Calculated properties

DFT (PBEsol) gives Co3Pd2RuSi3 (#38) a volume per atom of 12.2 A^3/atom.
As measured, unstrained Si (crystalline, Fd-3m) has a band gap of 1.1 eV. DFT (PBE) predicts that Si clathrate VIII (uniaxial strain ∥ [001]: +3.6%) has a calculated energy gap of 1.13 eV.